Computed values

r²SCAN on HSE06 geometries gives F on O's site next to Hf on Al's site in α-Al2O3 (R-3c) (charge +1, spin 1/2, about C1 symmetry, nucleus: Al with 5 O at 1.77 to 2.03 Å, 2.8 Å from the atom with the most spin) (remark: the isotropic part lacks core polarization) an isotropic ²⁷Al HFCC of 172 MHz and a ²⁷Al anisotropic hyperfine constant b (A∥ = a + 2b) of 14.7 MHz. PBEsol on HSE06 geometries gives Mg on Al's site next to a vacancy of N in wurtzite AlN (P63mc) (charge +1, spin 1/2, about Cs symmetry, nucleus: Al with 3 N at 1.82 to 1.83 Å, 3.6 Å from the atom with the most spin) (remark: the isotropic part lacks core polarization) an isotropic ²⁷Al HFCC of 0.48 MHz and a ²⁷Al anisotropic hyperfine constant b (A∥ = a + 2b) of 4.34 MHz. DD-PBE0 on HSE06 geometries gives Al on C's site next to interstitial C in C (Fd-3m) (charge -2, spin 1/2, about Cs symmetry, nucleus: Al with 5 C at 1.80 to 2.04 Å, part of the defect, 2.4 Å from the atom with the most spin) (remark: the isotropic part lacks core polarization) an isotropic ²⁷Al HFCC of 3.22 MHz and a ²⁷Al anisotropic hyperfine constant b (A∥ = a + 2b) of 0.95 MHz.